Calculated properties

At the SevenNet-0 (machine-learned potential) level, orthorhombic ordered Ge<sub>0.25</sub>Si<sub>0.75</sub> (Imm2) (+1.5% biaxial strain in the (010) plane, other dimensions held) shows a lowest optical phonon at the zone centre (negative if imaginary) of 94.21 cm⁻¹. According to PET-MAD-S 1.6 (machine-learned potential), monoclinic GaY<sub>2</sub>BSb<sub>4</sub> (Pm) has a lowest optical phonon at the zone centre (negative if imaginary) of 52.49 cm⁻¹. At the PBEsol level, tetragonal Pb<sub>2</sub>CGe (P-4m2) shows a lowest optical phonon at the zone centre (negative if imaginary) of 39.32 cm⁻¹. According to PET-OMat-S (machine-learned potential), trigonal CoCuSnBi (P3m1) has a lowest optical phonon at the zone centre (negative if imaginary) of 106.2 cm⁻¹. According to LDA, trigonal MnNi<sub>2</sub> (P-3m1) has a lowest optical phonon at the zone centre (negative if imaginary) of 127.3 cm⁻¹. According to PBE+D3(BJ), InTe (R3m) has a lowest optical phonon at the zone centre (negative if imaginary) of 32.45 cm⁻¹. According to PET-OMat-S (machine-learned potential), MnRhNiPb (F-43m) has a lowest optical phonon at the zone centre (negative if imaginary) of 105.0 cm⁻¹. At the PET-OMAD-S (machine-learned potential) level, rhombohedral B<sub>2</sub>NP (R-3m) shows a lowest optical phonon at the zone centre (negative if imaginary) of -704.5 cm⁻¹. At the PBE level, trigonal ScInAl<sub>2</sub>N<sub>4</sub> (P3m1) shows a lowest optical phonon at the zone centre (negative if imaginary) of 84.02 cm⁻¹, a mean electronic relative permittivity of 5.942 and a long-wavelength refractive index (mean over directions) of 2.438. According to rigid-ion Morse (force field), ZrTiO4 (P-4m2) has a lowest optical phonon at the zone centre (negative if imaginary) of -142.2 cm⁻¹. At the SevenNet-0 (machine-learned potential) level, Ti4MoCN4 (Imm2) shows a lowest optical phonon at the zone centre (negative if imaginary) of 88.58 cm⁻¹. At the r2SCAN level, tetragonal Y<sub>2</sub>BiO<sub>2</sub> (I4/mmm) shows a lowest optical phonon at the zone centre (negative if imaginary) of 58.61 cm⁻¹. According to PET-OMAD-S (machine-learned potential), hexagonal ZrN (P6<sub>3</sub>/mmc) (+3% biaxial strain in the (0001) plane) has a lowest optical phonon at the zone centre (negative if imaginary) of 159.1 cm⁻¹. According to PBEsol, ThSb2 (P4/nmm) (+0.75% biaxial strain in the (110) plane) has a lowest optical phonon at the zone centre (negative if imaginary) of 47.40 cm⁻¹. At the MEAM (force field) level, B1 NbC (+2.25% biaxial strain in the (001) plane) shows a lowest optical phonon at the zone centre (negative if imaginary) of 498.2 cm⁻¹. According to LDA, trigonal AgGaO<sub>2</sub> (P3m1) has a lowest optical phonon at the zone centre (negative if imaginary) of 16.88 cm⁻¹. According to PBE+D3(BJ), tetragonal BaSnF4 has a lowest optical phonon at the zone centre (negative if imaginary) of 35.66 cm⁻¹, a mean electronic relative permittivity of 3.163, a long-wavelength refractive index (mean over directions) of 1.778 and a birefringence (extraordinary less ordinary index) of -0.108. According to PBE, HgZnTe2 (R3m) has a lowest optical phonon at the zone centre (negative if imaginary) of 28.40 cm⁻¹. At the r²SCAN+D4 level, tetragonal InNa<sub>2</sub>AgO<sub>2</sub> (I4mm) shows a lowest optical phonon at the zone centre (negative if imaginary) of 31.87 cm⁻¹. According to PBE+D3(BJ), Sn4C3Ge (P-43m) has a lowest optical phonon at the zone centre (negative if imaginary) of 93.23 cm⁻¹. At the PET-MAD-S 1.6 (machine-learned potential) level, tetragonal ordered W<sub>0.5</sub>Mo<sub>0.5</sub>Se<sub>3</sub> (P4/mmm) shows a lowest optical phonon at the zone centre (negative if imaginary) of -61.71 cm⁻¹. According to Stillinger-Weber (force field), trigonal CdHg<sub>2</sub>SeTe<sub>2</sub> (P3m1) (+5.4% shear strain between [1-100] and [11-20]) has a lowest optical phonon at the zone centre (negative if imaginary) of 33.76 cm⁻¹. According to PET-OMAD-S (machine-learned potential), monoclinic ordered HgSe<sub>0.4</sub>Te<sub>0.6</sub> (Cm) has a lowest optical phonon at the zone centre (negative if imaginary) of 16.96 cm⁻¹. According to LDA, anti-CdI2-type Ta<sub>2</sub>C (+1.2% biaxial strain in the (0001) plane) has a lowest optical phonon at the zone centre (negative if imaginary) of 129.6 cm⁻¹.